Calculated properties

When Sc₃AlO₆ in R3, rhombohedral (at 9 GPa) is calculated with B3LYP, the calculated band gap is 6.52 eV.